{"compound": "Cl at the asymmetric 82° grain boundary (-1 3 -2)/(-1 0 1) in C54 TiSi2", "system": "lowest arrangement found, 4.97 solute atoms per nm², with a the shortest axis and c the longest", "method": "DFT (PBEsol)", "remark": "not checked against measurements; the solute changed the boundary's structure; counted from an added atom in the bulk, though it's lower there on a host's site; a lower structure may exist", "segregation energy from an interstitial site in bulk TiSi2 (negative if bound) (mean per solute atom) [eV]": -3.48}
{"compound": "tungsten diselenide (WSe2)", "system": "recoiling Se atom, 2H phase, CN = 3 (W), 150-atom supercell, T = 0 K, r2SCAN+rVV10 lattice parameters, v₀ ∥ [0.8 -1 0.2 -0.14], 60° from a bond axis, miss distance 1.5 Å to the Se atom 3.0 Å ahead, single MD trajectory, 15.7 eV PKA", "method": "r2SCAN molecular dynamics", "remark": "may be off, as a trajectory didn't conserve energy well", "potential energy over the perfect crystal's (at 697.46 fs) [eV]": 9.84, "potential energy over the perfect crystal's (at 1042.46 fs) [eV]": 8.78}
{"compound": "bare WC(0001), ending in W", "system": "ordered monolayer of the carboxylic acid C7H6O2 (R-COOH → RCOO* + ½ H2, R = phenyl), 4.55 molecules per square nanometre, with 2 in the computational cell", "method": "rev-vdW-DF2", "remark": "not checked against measurements", "reaction energy per molecule (from the uncoated surface and the gas, negative if favourable) [eV]": -2.39, "reaction energy per area (from the uncoated surface and the gas, negative if favourable) [eV/nm²]": -10.9, "work function of the uncoated surface [eV]": 5.12}
{"compound": "amorphous indium gallium oxide with an atomic In:Ga ratio of 1:1", "system": "nearest metal to an H on metal at an O vacancy holding two H (charge 0)", "method": "LAK on r2SCAN geometries", "remark": "such values missed their lab check; a learned potential made the glass; some sites include a lasting rearrangement of the glass", "size of the quadrupole coupling C_Q of ⁷¹Ga (mean over 9 sites where that is Ga) [MHz]": 19.8, "size of the quadrupole coupling C_Q of ⁷¹Ga (lowest of 9 sites where that is Ga) [MHz]": 12.3, "size of the quadrupole coupling C_Q of ⁷¹Ga (highest of 9 sites where that is Ga) [MHz]": 31.1, "scatter (1σ) of the size of the quadrupole coupling C_Q of ⁷¹Ga (over 9 sites where that is Ga) [MHz]": 5.6, "size of the quadrupole coupling C_Q of ⁷¹Ga (mean over the 6 sites where it's bonded to 3 O and 1 H) [MHz]": 18.8, "size of the quadrupole coupling C_Q of ⁷¹Ga (mean over the 3 sites where it's bonded to 4 O and 1 H) [MHz]": 21.9}